Calculated properties

Formula  Symmetry  Method  Remark  Result  measured
Rb2MgZn2Se4  C2/m  SevenNet-l3i5 (machine-learned potential)  -  shear modulus (Hill average) 12.82 GPa; Young's modulus (Hill average) 32.99 GPa; Poisson's ratio (Hill average) 0.287; longitudinal speed of sound in a polycrystal 3.157 km/s; transverse speed of sound in a polycrystal 1.726 km/s; elastic Debye temperature 189.8 K  -
Na2BaSnCl6  R3, no. 146  GGA-PBEsol  -  shear modulus (Hill average) 6.58 GPa; Young's modulus (Hill average) 17.68 GPa; elastic constant C11 30.52 GPa; elastic constant C12 18.65 GPa; elastic constant C13 14.42 GPa  -
CdHg4SeTe4  R3m, no. 160  GGA-PBEsol  -  shear modulus (Hill average) 13.84 GPa; Young's modulus (Hill average) 37.52 GPa; elastic constant C11 65.97 GPa; elastic constant C12 33.88 GPa; elastic constant C13 29.46 GPa; elastic constant C33 70.56 GPa  -
Ta2NbRu2Cu  P4mm, no. 99  PET-OMat-S (machine-learned potential)  doubtful: it relaxed to a cell whose proportions differ from the given one's by over 8%  shear modulus (Hill average) 55.33 GPa; Young's modulus (Hill average) 152.9 GPa; elastic constant C11 268.5 GPa; elastic constant C12 193.8 GPa; elastic constant C13 196.0 GPa; elastic constant C33 232.2 GPa  -
MgGaInSe2Te2  C2, no. 5  PET-MAD-S 1.6 (machine-learned potential)  -  shear modulus (Hill average) 16.97 GPa; Young's modulus (Hill average) 42.99 GPa; Poisson's ratio (Hill average) 0.267; longitudinal speed of sound in a polycrystal 3.322 km/s; transverse speed of sound in a polycrystal 1.873 km/s; elastic Debye temperature 198.5 K  -
Al3Co2  P-3m1, no. 164  EAM (force field)  -  shear modulus (Hill average) 64.78 GPa; Young's modulus (Hill average) 168.8 GPa; elastic constant C11 226.0 GPa; elastic constant C12 105.7 GPa; elastic constant C13 94.98 GPa; elastic constant C33 244.2 GPa  -
SrPdGa  P-6m2  SevenNet-l3i5 (machine-learned potential)  -  shear modulus (Hill average) 12.53 GPa; Young's modulus (Hill average) 34.90 GPa; elastic constant C11 88.03 GPa; elastic constant C12 70.67 GPa; elastic constant C13 41.32 GPa; elastic constant C33 50.67 GPa  -
Mg2Cd4SeSTe4  Cm, no. 8  MACE-MPA-0 (machine-learned potential)  -  shear modulus (Hill average) 12.79 GPa; Young's modulus (Hill average) 34.40 GPa; highest zone-centre vibration of the computed cell 251.8 cm⁻¹; energy of mixing from MgCd2STe2 and MgCd2SeTe2 in the P3m1 structure -2.072 meV/atom; Poisson's ratio (Hill average) 0.344; longitudinal speed of sound in a polycrystal 3.385 km/s  -
IrPtGe  P-62m, no. 189  SevenNet-l3i5 (machine-learned potential)  -  shear modulus (Hill average) 32.46 GPa; Young's modulus (Hill average) 92.68 GPa; elastic constant C11 275.1 GPa; elastic constant C12 203.6 GPa; elastic constant C13 192.8 GPa; elastic constant C33 221.2 GPa  -
InGaS2  P3m1, no. 156  PET-OMat-S+D3(BJ) (machine-learned potential)  -  shear modulus (Hill average) 17.14 GPa; Young's modulus (Hill average) 42.93 GPa; elastic constant C11 86.83 GPa; elastic constant C12 28.22 GPa; elastic constant C13 11.26 GPa; elastic constant C33 28.91 GPa  -
AgTlSe  Pnma, no. 62  GGA-PBEsol  -  shear modulus (Hill average) 14.10 GPa; Young's modulus (Hill average) 38.88 GPa; Poisson's ratio (Hill average) 0.379; longitudinal speed of sound in a polycrystal 2.796 km/s; transverse speed of sound in a polycrystal 1.234 km/s  -
InAl3BP5  R3m, no. 160  PET-OMat-S (machine-learned potential)  -  shear modulus (Hill average) 42.53 GPa; Young's modulus (Hill average) 108.7 GPa; elastic constant C11 132.8 GPa; elastic constant C12 52.36 GPa; elastic constant C13 46.58 GPa; elastic constant C33 184.8 GPa  -
Co3Ag2Ni  C2/m, no. 12  PET-OMat-S (machine-learned potential)  -  shear modulus (Hill average) 54.94 GPa; Young's modulus (Hill average) 146.0 GPa; Poisson's ratio (Hill average) 0.329; longitudinal speed of sound in a polycrystal 4.772 km/s; transverse speed of sound in a polycrystal 2.409 km/s; elastic Debye temperature 340.3 K  -
LaYMo2N6  Pm, no. 6  PET-OMAD-S (machine-learned potential)  doubtful: the cell is unstable against strain in DFT  shear modulus (Hill average) 44.91 GPa; Young's modulus (Hill average) 117.9 GPa; Poisson's ratio (Hill average) 0.312; longitudinal speed of sound in a polycrystal 5.584 km/s; transverse speed of sound in a polycrystal 2.917 km/s; elastic Debye temperature 386.8 K  -
ScGaAl2N4  Pmm2, no. 25  GGA-PBEsol  -  shear modulus (Hill average) 78.53 GPa; Young's modulus (Hill average) 205.8 GPa; Poisson's ratio (Hill average) 0.310; longitudinal speed of sound in a polycrystal 8.427 km/s; transverse speed of sound in a polycrystal 4.418 km/s  -
GeSi4  C2/m  PET-OMAD-S (machine-learned potential)  -  shear modulus (Hill average) 48.20 GPa; Young's modulus (Hill average) 121.2 GPa; Poisson's ratio (Hill average) 0.257; Vickers hardness (empirical estimate) 7.278 GPa; longitudinal speed of sound in a polycrystal 7.014 km/s; transverse speed of sound in a polycrystal 4.009 km/s  Si0.8Ge0.2 (alloy, Fd-3m): Young's modulus = 141 GPa (polycrystal, n-type, spark plasma sintered, nanoindentation), Poisson's ratio = 0.235 (polycrystal, n-type, ball milled and hot pressed), nanoindentation hardness = 13.7 GPa (polycrystal, n-type, ball milled, spark plasma sintered)
TaNb3Mo4  Pmmm, no. 47  PET-OMat-S (machine-learned potential)  -  shear modulus (Hill average) 56.47 GPa; Young's modulus (Hill average) 155.7 GPa; Poisson's ratio (Hill average) 0.379; longitudinal speed of sound in a polycrystal 5.287 km/s; transverse speed of sound in a polycrystal 2.335 km/s; elastic Debye temperature 305.8 K  -
Ga2TaNbO8  Cm, no. 8  SevenNet-l3i5+D3(BJ) (machine-learned potential)  -  shear modulus (Hill average) 57.58 GPa; Young's modulus (Hill average) 155.3 GPa; highest zone-centre vibration of the computed cell 908.6 cm⁻¹; energy of mixing from GaNbO4 and GaTaO4 in the C2/m structure 0.305 meV/atom; Poisson's ratio (Hill average) 0.348; longitudinal speed of sound in a polycrystal 6.489 km/s  -
TiV2Ir  P42/mmc, no. 131  PET-OMat-S (machine-learned potential)  -  shear modulus (Hill average) 81.28 GPa; Young's modulus (Hill average) 216.2 GPa; elastic constant C11 355.1 GPa; elastic constant C12 156.4 GPa; elastic constant C13 146.2 GPa; elastic constant C33 303.4 GPa  -
Ba2IrH5  I4mm  GGA-PBEsol  -  shear modulus (Hill average) 18.42 GPa; Young's modulus (Hill average) 47.75 GPa; elastic constant C11 58.39 GPa; elastic constant C12 31.17 GPa; elastic constant C13 24.99 GPa  -
LuBiV2O8  I-4, no. 82  PET-OMat-S (machine-learned potential)  -  shear modulus (Hill average) 52.27 GPa; Young's modulus (Hill average) 139.2 GPa; elastic constant C11 226.7 GPa; elastic constant C12 117.4 GPa; elastic constant C13 94.92 GPa; elastic constant C33 186.9 GPa  -
PdAuZn  I4mm  PET-OMAD-S (machine-learned potential)  -  shear modulus (Hill average) 37.39 GPa; Young's modulus (Hill average) 104.0 GPa; elastic constant C11 191.4 GPa; elastic constant C12 134.3 GPa; elastic constant C13 150.5 GPa; elastic constant C33 169.8 GPa  -
VW2NbSi4  Pmm2, no. 25  PET-OMat-S (machine-learned potential)  doubtful: it relaxed to a cell whose proportions differ from the given one's by over 8%  shear modulus (Hill average) 43.53 GPa; Young's modulus (Hill average) 121.0 GPa; Poisson's ratio (Hill average) 0.390; longitudinal speed of sound in a polycrystal 5.276 km/s; transverse speed of sound in a polycrystal 2.243 km/s; elastic Debye temperature 306.3 K  -
Ag2TaAsO6  P-1, no. 2  GGA-PBEsol  -  shear modulus (Hill average) 21.90 GPa; Young's modulus (Hill average) 59.08 GPa; Poisson's ratio (Hill average) 0.349; longitudinal speed of sound in a polycrystal 3.792 km/s; transverse speed of sound in a polycrystal 1.827 km/s  -
SrGaAs  P3m1, no. 156  PET-OMAD-S (machine-learned potential)  -  shear modulus (Hill average) 22.02 GPa; Young's modulus (Hill average) 56.43 GPa; elastic constant C11 79.64 GPa; elastic constant C12 27.60 GPa; elastic constant C13 32.34 GPa; elastic constant C33 50.58 GPa  -
BaSr2MgAg2  I4mm, no. 107  PET-MAD-S 1.6 (machine-learned potential)  -  shear modulus (Hill average) 13.33 GPa; Young's modulus (Hill average) 34.21 GPa; highest zone-centre vibration of the computed cell 166.1 cm⁻¹; energy of mixing from Ba3MgAg2 and Sr3MgAg2 in the P4/mmm structure 7.086 meV/atom; Poisson's ratio (Hill average) 0.283; longitudinal speed of sound in a polycrystal 3.091 km/s  -
CsLiMgTe2  I-4m2, no. 119  PET-MAD-S 1.6+D3(BJ) (machine-learned potential)  -  shear modulus (Hill average) 14.05 GPa; Young's modulus (Hill average) 34.44 GPa; elastic constant C11 46.45 GPa; elastic constant C12 7.50 GPa; elastic constant C13 11.65 GPa; elastic constant C33 34.41 GPa  -
Zr2MnTi3Nb3Au3  Cmm2, no. 35  PET-OMat-S (machine-learned potential)  -  shear modulus (Hill average) 37.18 GPa; Young's modulus (Hill average) 101.1 GPa; highest zone-centre vibration of the computed cell 237.1 cm⁻¹; energy of mixing from MnTiNbAu and ZrTiNbAu in the P4mm structure 33.25 meV/atom; Poisson's ratio (Hill average) 0.360; longitudinal speed of sound in a polycrystal 4.190 km/s  -
La6Zn4AlSi  I4/mmm, no. 139  SevenNet-l3i5 (machine-learned potential)  -  shear modulus (Hill average) 16.96 GPa; Young's modulus (Hill average) 45.72 GPa; elastic constant C11 83.54 GPa; elastic constant C12 20.25 GPa; elastic constant C13 45.93 GPa; elastic constant C33 59.95 GPa  -
Be2Si2Bi3Sb  C2, no. 5  PET-OMAD-S (machine-learned potential)  -  shear modulus (Hill average) 28.95 GPa; Young's modulus (Hill average) 73.12 GPa; highest zone-centre vibration of the computed cell 481.6 cm⁻¹; energy of mixing from BeSiSb2 and BeSiBi2 in the I-42d structure 1.984 meV/atom; Poisson's ratio (Hill average) 0.263; longitudinal speed of sound in a polycrystal 3.703 km/s  -
LiCaAs  P-6m2, no. 187  GGA-PBEsol  -  shear modulus (Hill average) 28.91 GPa; Young's modulus (Hill average) 71.43 GPa; elastic constant C11 106.0 GPa; elastic constant C12 31.63 GPa; elastic constant C13 7.78 GPa  -
MoNbCSn  P-3m1, no. 164  PET-MAD-S 1.6 (machine-learned potential)  -  shear modulus (Hill average) 74.85 GPa; Young's modulus (Hill average) 191.9 GPa; elastic constant C11 228.4 GPa; elastic constant C12 90.61 GPa; elastic constant C13 106.0 GPa; elastic constant C33 263.1 GPa  -